Crystal, System, Functional, ¹⁷O principal hyperfine coupling constant (smallest in magnitude) [MHz], Intermediate-magnitude principal value of the ¹⁷O hyperfine tensor [MHz], Principal component of A(¹⁷O) with the largest absolute value [MHz], Core-polarization contribution to the ¹⁷O isotropic hyperfine coupling constant [MHz]
monoclinic zirconium(IV) oxide, "vanadium-on-Zr substitution, charge 0, spin 1/2, about C1 symmetry, nucleus: O with 1 V at 1.90 Å and 2 Zr at 2.09 to 2.10 Å, 1.9 Å from the atom with the most spin", HSE06, -5.02, 7.08, 9.10, -0.91